| compound | symmetry | system | method | remark | result |
|---|---|---|---|---|---|
| CaCN2 | R-3m | - | r2SCAN+U, scaled to measurement | - | photoluminescence (PL) emission energy of divalent manganese from r2SCAN with a Hubbard U correction 1.91 eV |
| rubidium lithium yttrium oxide (RbLiY2O4) | R-3m, no. 166 | - | DFT (r2SCAN) | - | E_f -3.00 eV per atom |
| HfO2: polar orthorhombic HfO2 with 1 N added and 3 O removed, in charge state −1, structure 12aa43 | - | - | DFT (r2SCAN) | - | energy referenced to the starting point -0.47 eV |
| Mg3Rh8Tl4Sn3 intermetallic | P4/mmm, no. 123 | - | DFT (r2SCAN) | - | minimum plasma frequency over all directions 3.55 eV; largest principal value of the plasma frequency tensor 3.89 eV; root mean square Fermi velocity 5.54 10⁵ m/s; resistivity–mean free path product 22.4 10⁻¹⁶ Ω m²; ρ × λ (best axis) 21.4 10⁻¹⁶ Ω m²; worst-axis ρλ product 22.9 10⁻¹⁶ Ω m² |
| NbIO6 | P21, no. 4 | - | r2SCAN+D4 | - | atomic volume 12.4 Å³ per atom |
| tetragonal CsPb2Br5 | I4/mcm | - | r2SCAN+rVV10 | - | density 5.87 g/cm^3; energy above the lowest-energy combination of other phases -17 meV/atom; crystal binding energy relative to isolated atoms 3.14 eV per atom |
| cesium rubidium fluoride (CsRb4F5) | I4/m, no. 87 | - | DFT (r2SCAN) | - | E_f -2.86 eV per atom |
| FrSbO3(0001) surface | R-3, no. 148 | - | band alignment in G0W0 (on r2SCAN's bands) | - | G0W0 ionization potential 5.46 eV; E_vac − E_CBM (G0W0, most stable face) 0.68 eV |
| Gd2Ni2Al intermetallic | Immm, no. 71 | - | DFT (r2SCAN) | - | theoretical band gap 0.00 eV |
| HfBrCl | P3m1 | - | r2SCAN+rVV10 | - | theoretical minimum vertical gap between the valence and conduction bands 1.68 eV |
| BaRh2 intermetallic | Fd-3m, no. 227 | - | DFT (r2SCAN) | the magnetic order is undecided | net spin moment 0.19 μ_B/atom |
| thorium nickel copper germanide (ThNiCuGe2) | I-4m2, no. 119 | - | DFT (r2SCAN) | - | E_f -0.63 eV per atom |
| calcium magnesium silicide (Ca3Mg4Si4) | Immm, no. 71 | - | DFT (PBEsol) | - | density 2.32 g/cm^3; total density of states (TDOS) at E_F 0.15 per eV per atom |
| TiN/HfO2/SiO2 interface model with HfO2 and SiO2 thicknesses of 2.6 and 0.4 nm, 1 Y in its cap plane and 2 N in its oxygen plane | - | - | Tsu-Esaki tunnelling with the PBEsol/HSE06 barrier and PBEsol band mass | - | decimal logarithm of the gate-oxide leakage current density -5.15 A/cm² |
| palladium platinum rhodium telluride (Pd2Pt5Rh2Te8) | Cm, no. 8 | - | r2SCAN+rVV10 | - | density 10.64 g/cm^3; energy above the lowest-energy combination of other phases 63 meV/atom; crystal binding energy relative to isolated atoms 4.50 eV per atom; total density of states (TDOS) at E_F 0.50 per eV per atom |
| Er5Pt3 intermetallic | P63/mcm, no. 193 | compare: mixture | RPBE | 4f levels left out | V_0 (RPBE) 24.03 Å³ per atom; energy of formation E_f at the RPBE level -1.022 eV per atom |
| Hf2N2S | Immm | - | r2SCAN+rVV10 | - | net spin moment 0.00 μ_B/atom |
| KTl3UO5 | P21/m | N on O's site | the study of a defect (r2SCAN, against HSE06's band edges) | - | ΔE_f of the defect at midgap under optimal growth conditions for its formation 3.07 eV |
| barium lanthanum platinum silicide (BaLaPt2Si2) | P21, no. 4 | - | DFT (r2SCAN) | - | E_f -1.13 eV per atom |
| LaPtGeSi2(100) surface | Imm2, no. 44 | - | the study of adsorption in BEEF-vdW (on RPBE's structures) | - | BEEF-vdW ensemble uncertainty in the H adsorption energy 0.09 eV; BEEF-vdW ensemble standard deviation of the CH3 adsorption energy 0.30 eV; BEEF-vdW ensemble uncertainty in the adsorption energy difference between H and CH3 0.28 eV |
| TaO(AsO4) | P4/n, no. 85 | - | DFT (r2SCAN) | - | density 6.43 g/cm^3; energy above the lowest-energy combination of other phases 14 meV/atom; crystal binding energy relative to isolated atoms 5.79 eV per atom |
| CaY2SnC | P4/mmm | (001) surface | RPBE | - | adsorption energy of intact N2 (RPBE) -0.80 eV |
| barium phosphide (Ba3P2) | Pnma, no. 62 | - | hybrid DFT (HSE06) | - | theoretical band gap 1.12 eV |
| CCH\|Si5\|H at +2.1% strain with 4×10¹² holes per cm² | - | - | LDA (rigid bands) | - | electric-field-induced change in E_g -20 meV; V_gate 0.480 V; capacitive equivalent oxide thickness (CET) 2.24 nm |